Simulation summary

## O interstitial at the asymmetric 77° (9 -5 -4 -3)/(-3 8 -5 -7) grain boundary in hcp Ru, site ranked 3 of 116 by stability with a machine-learned interatomic potential (1 = most stable), 1.09 solute atoms/nm²
LAK + Landauer transport results
remark: the same calculation in r2SCAN missed its lab check on pure metals' clean boundaries
excess specific resistance relative to the clean boundary: 0.057 fΩ m²
specific resistance: 0.770 fΩ m²
R̄ (incident from (9 -5 -4 -3) grain): 53.3 %
R̄ (incident from (-3 8 -5 -7) grain): 56.9 %
Landauer–Büttiker conductance per unit area: 0.7157 ×10¹⁵ S/m²

## copper at a Σ5 coincidence-site-lattice symmetric tilt boundary in fcc Al, (310) plane and [001] tilt axis, interstitial dopant, areal concentration 0.99×10¹⁸ m⁻²
r2SCAN + Landauer transport results
remark: this method missed its lab check on pure metals' clean boundaries; may not be converged
excess specific resistance relative to the clean boundary: -0.002 fΩ m²
specific resistance: 0.343 fΩ m²
mean electron reflectance: 33.0 %
Landauer–Büttiker conductance per unit area: 0.9621 ×10¹⁵ S/m²

## titanium incorporated on the aluminum sublattice at the Σ5 (310) symmetric tilt grain boundary about [001] in CsCl-type NiAl, segregant areal density 1.29 nm^-2
PBEsol + Landauer transport results
remark: the same calculation in r2SCAN missed its lab check on pure metals' clean boundaries; may not be converged
excess specific resistance relative to the clean boundary: 0.167 fΩ m²
specific resistance: 0.723 fΩ m²
mean electron reflectance: 42.1 %
Landauer–Büttiker conductance per unit area: 0.5826 ×10¹⁵ S/m²

## chlorine-containing Σ = 7 (321)[-111] symmetrical tilt boundary in face-centred cubic Ir, substitutional at Ir site, 3.62 solute atoms/nm²
LAK + Landauer transport results
remark: the same calculation in r2SCAN missed its lab check on pure metals' clean boundaries; the solute changed the boundary's structure; may not be converged
excess specific resistance relative to the clean boundary: -0.018 fΩ m²
specific resistance: 0.799 fΩ m²
mean electron reflectance: 61.2 %
Landauer–Büttiker conductance per unit area: 0.7663 ×10¹⁵ S/m²